First-principles data

At the DFT (PBEsol) level, Ru₂CoAl₄ [R3̄m] shows a volume of 14.0 Å^3/atom. At the r2SCAN meta-GGA level, Sc₂Zr₂SiGe₃As₄ [Fmm2] shows a volumetric mass density of 5.996 g/cm^3, an average nearest-neighbour interatomic distance of 2.693 Å, an a-axis length of 7.345 Å, a b-axis lattice constant of 7.355 Å, a cell length c of 16.77 Å and an average distance from Ge to its 8 nearest neighbors of 2.771 Å. At the DFT (PBEsol) level, rhombohedral ErOF shows a magnetic moment of 1.00 μB per atom. According to PET-OMat-S (machine-learned potential), Sr2MnPbTe4 [P2/m] has a frequency of the lowest Γ-point optical mode (negative values denote imaginary frequencies) of 33.26 cm-1.